DFT (r2SCAN) run on ZrGaAl6 (Cmmm) finished: formation energy = -0.15 eV per atom
DFT (r2SCAN) run on Pd6In2B (Fm-3m, no. 225) finished: plasma frequency = 4.22 eV, rms Fermi velocity = 5.14 ×10⁵ m/s, resistivity times mean free path = 15.3 ×10⁻¹⁶ Ω m²
r2SCAN shifted to the HSE06 gap run on Sr3Y2UN6 (C2/m, no. 12) finished: calculated onset above band gap = 0.08 eV, onset of direct absorption at 10 per μm = 2.59 eV, direct absorption at 589 nm = 0.00 per μm, efficiency of an ideal solar cell 0.5 μm thick by direct absorption = 13.3 %
DFT (r2SCAN) run on HfZrB3 (Cmcm) finished: volume = 11.3 Å³ per atom
DFT (r2SCAN) run on AgHf4S8 (F-43m) finished: states at the Fermi level = 0.29 per eV per atom
DFT (r2SCAN) run on Rh2SnAs (P2_1/c, no. 14) finished: plasma frequency = 1.95 eV, rms Fermi velocity = 3.88 ×10⁵ m/s, resistivity times mean free path = 54.0 ×10⁻¹⁶ Ω m², lowest plasma frequency = 1.48 eV, highest plasma frequency = 2.63 eV, resistivity times mean free path along best axis = 33.4 ×10⁻¹⁶ Ω m²
r2SCAN+U shifted to the HSE06 gap run on Na2LiTiCl6 (P1, no. 1) finished: refractive index at 589 nm (at 58° from a) = 1.76, refractive index at 589 nm (at 37° from c) = 1.77, refractive index at 589 nm (at 32° from a) = 1.78
r2SCAN+rVV10 run on AgInP2Se6 (P-31c, no. 163) finished: electron density of states mass = 0.22 m_e, effective density of conduction states at 300 K = 2.6e+18 per cm³, distance to the next conduction band = 0.74 eV, hole mass = 1.5 m_e, hole density of states mass = 4.8 m_e, effective density of valence states at 300 K = 2.6e+20 per cm³
DFT (r2SCAN) run on NaScCr2O8·2H2O (C2/c, no. 15) finished: distance to the next valence band = 0.00 eV
DFT (r2SCAN) run on PdGa4Al (I4/mcm) finished: quadrupole coupling size (Ga) = 4.58 MHz, highest NQR line (Ga) = 2.38 MHz, field gradient Vzz (Al) = -3.83 ×10²¹ V/m², field gradient's asymmetry (Al) = 0.00, quadrupole coupling size (Al) = 13.6 MHz, highest NQR line (Al) = 4.07 MHz
DFT (r2SCAN) run on Gd2YNiPt2Sn3 (Amm2, no. 38), 155Gd nuclear gamma resonance (NGR) spectrum finished: isomer shift against a source in SmPd3 (Gd) = 0.39 mm/s, quadrupole coupling (Gd) = 3.79 mm/s, field gradient Vzz (Gd) = 8.61 ×10²¹ V/m², field gradient's asymmetry (Gd) = 0.35
DFT (r2SCAN) run on Ti5In2Bi (I4/mmm, no. 139) finished: volume = 19.0 Å³ per atom